AgCN [R3m] (+1% biaxial strain in the (11-20) plane, other dimensions held) was studied in GW (G0W0 from PBEsol), where its calculated energy band gap equals 5.7 eV. Within DFT (r2SCAN), triclinic CdMgZn3O5 [P1] (-2.4% [010] uniaxial strain) is found to have a cell volume per atom of 13 Å^3/atom. Within hybrid DFT (HSE06), tetragonal BaYFeNiO5 [P4mm] (remark: doubtful) is found to have a calculated energy band gap of 0.3 eV. Within SevenNet-l3i5 (machine-learned potential), Nb2Co4Si3 [P-3m1] (remark: doubtful: it relaxed to a cell whose proportions differ from the given one's by over 8%; without LO-TO splitting) is found to have a maximum zone-center phonon frequency (no LO-TO splitting) of 289 1/cm. Within DFT (r2SCAN), Mg7S5Se2 [R-3m] (-1.6% biaxial strain in the (0001) plane) is found to have a calculated minimum direct energy gap of 3.519 eV. Within hybrid DFT (HSE06), triclinic C10H16N2O8Pd [P1] is found to have a calculated energy band gap of 4.4 eV. Within hybrid DFT (HSE06), cubic UNi4Zn [F-43m] (+2.4% equibiaxial strain in (001), other strain components zero) is found to have a density of electronic states g(E) within roughly 0.2 eV on either side of the Fermi level of 0.651 states/eV per atom. Within DFT (PBEsol), trigonal ZnSbAs [P3m1] is found to have a wavenumber of the lowest-lying optical phonon at the Brillouin zone centre (negative if imaginary) of 69.28 1/cm.